First-principles data

* Mo2BC (Cmcm), Si substituting for C, 1 in 8: SOGGA11 density of states within about 0.4 eV of the Fermi level 0.398 states/eV per atom
* Ag9Ga2Sn (P4/mmm), Pd substituting for Ag (site 2 of 4), 1 in 18: PBEsol (remark: doubtful) density of states within about 0.4 eV of the Fermi level 0.339 states/eV per atom
* ZrTi2N3 (C2/m, No. 12): PBEsol density of states within about 0.4 eV of the Fermi level 0.396 states/eV per atom
* LaHfNbN3 (P21/m, No. 11), neutral v_Nb, 24-atom host supercell: HISS density of states within about 0.4 eV of the Fermi level 0.156 states/eV per atom
* B19 TiPt (Pmma): r2SCAN density of states within about 0.4 eV of the Fermi level 0.891 states/eV per atom
* Nb2Pt9Au (P4/mmm), Ta substituting for Nb, 1 in 8: PBEsol density of states within about 0.4 eV of the Fermi level 0.509 states/eV per atom
* Mo5Pt4 (I4/mmm), neutral Pt vacancy, 27-atom cell: PBEsol density of states within about 0.4 eV of the Fermi level 0.861 states/eV per atom
* Zn2Al3 (P-3m1), neutral Zn-on-Al antisite (next to 6 Al and 6 Zn), 35-atom cell: LDA density of states within about 0.4 eV of the Fermi level 0.366 states/eV per atom
* Y2TiPd9 (P4/mmm, No. 123), neutral Y_i, 24-atom host supercell: HSE06 (remark: doubtful: the cell's symmetry or starting geometry may have kept it from a lower structure) density of states within about 0.4 eV of the Fermi level 0.248 states/eV per atom
* MoAl (Fd-3m, No. 227): HSEsol (remark: doubtful: the average over energy may be far from the value at the Fermi level itself, and can even change the other way) density of states within about 0.4 eV of the Fermi level 0.246 states/eV per atom
* Pd8Au2Te (C2/m, No. 12): PBEsol density of states within about 0.4 eV of the Fermi level 0.911 states/eV per atom, shear modulus (Hill average) 38.87 GPa, Young's modulus (Hill average) 109.0 GPa, Poisson's ratio (Hill average) 0.402, longitudinal speed of sound in a polycrystal 4.210 km/s, transverse speed of sound in a polycrystal 1.704 km/s
* LaYAgCu (F-43m, No. 216), Gd_Y, substituted fraction x = 1/8: mBEEF density of states within about 0.4 eV of the Fermi level 0.738 states/eV per atom, spin polarisation near the Fermi level 1.55 %, net spin moment of the cell 7.243 μB, largest spin moment on one atom 7.011 μB
* ZrCu7Al5 (Cm, No. 8), Zn_Al (next to 5 Al, 8 Cu and 1 Zr), substituted fraction x = 1/10: HSE03 density of states within about 0.4 eV of the Fermi level 0.262 states/eV per atom
* MgNi3 (P-4m2, No. 115), neutral v_Ni (16-fold site), 24-atom host supercell: r2SCAN density of states within about 0.4 eV of the Fermi level 0.983 states/eV per atom
* Ba3Pd4Zn4 (I-42m, No. 121): r2SCAN+D3(BJ)-ATM+SOC density of states within about 0.4 eV of the Fermi level 0.525 states/eV per atom
* Au8Cu4Bi (C2/m, No. 12), neutral v_Au (site 2 of 4), 26-atom host supercell: PBEsol density of states within about 0.4 eV of the Fermi level 0.368 states/eV per atom